Computed values

Crystal, Symmetry, Case, Method, Areal ballistic conductance for transport normal to the (111) plane [×10¹⁵ S/m²]
LaPt, #63, "crystal structure from r2SCAN, cell edges a, c, b in order of increasing length", GGA-PBEsol, 0.710